Simulation summary

compound & case & theory & remark & result \\
\hline
model SiOCH: methylated a-SiO2, 2.8 Si-CH3 nm⁻², 1.4 OH nm⁻² & reaction C-H* + RuO4 → C-(RuO4·H)* at a full inhibitor layer of bis(dimethylamino)dimethylsilane (bound by SiMe2(NMe2)2 + H* → SiC4H12N* + C2H7N; 0.7 per nm²), 1.45 nm² surface unit cell, gas-phase pressure of 10 Pa & transition-state theory on rev-vdW-DF2//r2SCAN+rVV10 & not checked against measurements; one patch of a glass that a learned potential made; the slab may have a lower form; with estimated vibrations & log10 of the net rate per site in s⁻¹ at 150 °C, ignoring competing reactions -10.2; log10 of the net rate per site in s⁻¹ at 250 °C, ignoring competing reactions -8.4; log10 of the net rate per site in s⁻¹ at 350 °C, ignoring competing reactions -8.6 \\
a-Si3N4 with 4.3 NH2/nm² and 4.3 NH/nm² & reaction N-H* + RuCp2 → N-Ru(C5H5)* + CpH (RuCp2 = bis(cyclopentadienyl)ruthenium), 1.16 nm² surface unit cell, gas-phase pressure of 10 Pa & transition-state theory on r2SCAN+rVV10 & this method missed its lab check on sticking probabilities; its edge-sharing tetrahedra may be unusually reactive; one patch of a glass that a learned potential made; the slab has a lower form & log10 of the net rate per site in s⁻¹ at 150 °C, ignoring competing reactions -21.0; log10 of the net rate per site in s⁻¹ at 250 °C, ignoring competing reactions -17.1; log10 of the net rate per site in s⁻¹ at 350 °C, ignoring competing reactions -14.4; log10 of the net rate per site in s⁻¹ at 450 °C, ignoring competing reactions -12.5 \\
clean Ru(0001) & reaction Ru(cymene)(chd) → C16H21Ru* + H* (by C-H scission; Ru(cymene)(chd) = (1,3-cyclohexadiene)(p-cymene)ruthenium) at a full inhibitor layer of bis(dimethylamino)dimethylsilane (bound by SiMe2(NMe2)2 → SiC6H17N2* + ½ H2; 1.9 per nm²), 1.57 nm² surface unit cell, gas-phase pressure of 10 Pa & transition-state theory on r2SCAN+rVV10 & not checked against measurements; an unconfirmed saddle; assumes that the H is carried off; the inhibitors move aside, over an unknown barrier; with estimated vibrations & log10 of the net rate per site in s⁻¹ at 150 °C, ignoring competing reactions -15.4; log10 of the net rate per site in s⁻¹ at 250 °C, ignoring competing reactions -13.0; log10 of the net rate per site in s⁻¹ at 350 °C, ignoring competing reactions -11.4 \\